ZnHg₃S₂Se₂ (space group C2) was studied in HSE06 hybrid DFT (remark: doubtful: it includes the strain energy of another functional's geometry), where its ΔH_mix relative to Hg₂SSe (I4̄2d) and Zn₂SSe (I4̄2d) equals 6.293 meV atom⁻¹.